At the DFT (r2SCAN) level, tetragonal Sr2MgAg [P4/mmm, No. 123] shows a 11 component of the elastic stiffness tensor in Voigt notation of 41.0 GPa, a 12 component of the elastic stiffness tensor in Voigt notation of 15.4 GPa, a 13 component of the elastic stiffness tensor in Voigt notation of 20.3 GPa, a 33 component of the elastic stiffness tensor in Voigt notation of 31.0 GPa, a 44 component of the elastic stiffness tensor in Voigt notation of 13.5 GPa and a 66 component of the elastic stiffness tensor in Voigt notation of 16.6 GPa.